Calculated properties

AcOsAl4Si2 (P4/mmm) by DFT (r2SCAN) → mean Bader basin volume (Ac) 24.2 Å³, mean Bader basin volume (Os) 41.7 Å³, mean Bader basin volume (Al) 8.0 Å³, mean Bader basin volume (Si) 27.1 Å³
MgNi2Ir (Cmmm) by DFT (r2SCAN) → mean Bader basin volume (Mg) 5.0 Å³, mean Bader basin volume (Ni) 13.6 Å³, mean Bader basin volume (Ir) 18.4 Å³
Sc3Ir2PdSn3 (P-62m) by DFT (r2SCAN) → mean Bader basin volume (Sc) 10.8 Å³, mean Bader basin volume (Ir) 26.0 Å³, mean Bader basin volume (Pd) 20.3 Å³, mean Bader basin volume (Sn) 21.3 Å³
K3Na3SnI8 (R-3m) by r2SCAN+rVV10 → mean Bader basin volume (K) 22.5 Å³, mean Bader basin volume (Na) 10.3 Å³, mean Bader basin volume (Sn) 25.7 Å³, mean Bader basin volume (I) 57.0 Å³
Mo2Ru3Ga (P4/mmm) by DFT (r2SCAN) → mean Bader basin volume (Mo) 13.5 Å³, mean Bader basin volume (Ru) 15.9 Å³, mean Bader basin volume (Ga) 10.9 Å³
Al10Si2O19 (Pm) by DFT (r2SCAN) → mean Bader basin volume (Al) 3.4 Å³, mean Bader basin volume (Si) 2.9 Å³, mean Bader basin volume (O) 15.4 Å³
AuInGeSe3 (Cmcm) by DFT (r2SCAN) → mean Bader basin volume (Au) 25.7 Å³, mean Bader basin volume (In) 16.8 Å³, mean Bader basin volume (Ge) 18.4 Å³, mean Bader basin volume (Se) 28.0 Å³
SrYIn2 (P4/mmm) by DFT (r2SCAN) → mean Bader basin volume (Sr) 20.0 Å³, mean Bader basin volume (Y) 20.1 Å³, mean Bader basin volume (In) 38.9 Å³
IrZn8Ga2 (C2/m) by DFT (r2SCAN) → mean Bader basin volume (Ir) 20.5 Å³, mean Bader basin volume (Zn) 14.4 Å³, mean Bader basin volume (Ga) 16.3 Å³
V6FeCo (P4/mmm) by DFT (r2SCAN) → mean Bader basin volume (V) 11.5 Å³, mean Bader basin volume (Fe) 15.3 Å³, mean Bader basin volume (Co) 15.4 Å³
SrCaSbF2 (I4mm) by DFT (r2SCAN) → mean Bader basin volume (Sr) 17.9 Å³, mean Bader basin volume (Ca) 13.2 Å³, mean Bader basin volume (Sb) 47.5 Å³, mean Bader basin volume (F) 13.9 Å³
AuSn3As2 (Immm) by DFT (r2SCAN) → mean Bader basin volume (Au) 26.2 Å³, mean Bader basin volume (Sn) 21.4 Å³, mean Bader basin volume (As) 25.3 Å³